| Compound | Symmetry | Functional | Result |
|---|---|---|---|
| MnAl12 | Im-3 | r²SCAN with spin–orbit coupling | orbital moments (spins along a, Mn) 0.007 μB |
| Mg6Rh5Pt | Immm | r2SCAN | volume 14.8 Å³/atom |
| Cd2VCl6 | R-3 | HSE06 | calculated band gap 3.09 eV |
| Ti8Sn2C3N3 | P-3m1 | r2SCAN | energy of formation -1.23 eV/atom |
| OsCl2F2 | Cmmm | r²SCAN+rVV10 | nearest neighbours (Os–F) 1.89 Å; nearest neighbours (Os–Cl) 2.36 Å |
| PbBi6S10 | R-3m | r²SCAN+rVV10 | mean electron mass 0.27 m_e |
| FeCo3Al2 | P4/mmm | r2SCAN | interband ε2 (3 eV) 15; interband ε2 (5 eV) 7.3 |
| KNaWF6 | P-31c | r²SCAN+U | distance to the next valence band of its spin 0.00 eV |